Calculated properties

[r²SCAN] a-InGaZnO4 (cooling rate 270 K/ps), Ga atom (bonded to 4 O; 3.20 Å from the defect) at interstitial H (charge -1; as H on metal; nearest metals Zn at 1.7 Å, In at 1.9 Å, Zn at 2.6 Å, Ga at 2.8 Å and Ga at 3.0 Å) (remark: such values missed their lab check; a learned potential made the glass; usually not the lowest form at this charge): C_Q(⁷¹Ga) = 6.9 MHz, asymmetry parameter of the nuclear quadrupole interaction = 0.44